{"formula": "SrLa2CoO6", "sg": "Cmmm", "xc": "r2SCAN+U", "density [g/cm³]": 5.52, "energy above competing phases [meV/atom]": 43}
{"formula": "Ba2CuO2(BO3)", "sg": "Pnma", "case": "non-spin-polarized", "xc": "DFT (r2SCAN)", "density [g/cm³]": 4.96, "cohesive energy [eV/atom]": 5.52}